Calculated properties

* molybdenum monocarbide (space group P-6m2), solute Cd atoms, rich limits set by the pure elements or spontaneous vacancies, ignoring other compounds: RPBE on r2SCAN geometries (remark: the same calculation in r2SCAN missed its lab check; this route is in doubt) Mo-rich equilibrium activation enthalpy of diffusion via V_C, with its most stable site as the zero of energy 7.05 eV, activation energy for C-vacancy-mediated diffusion at equilibrium under C-rich conditions, referenced to the most stable site 8.15 eV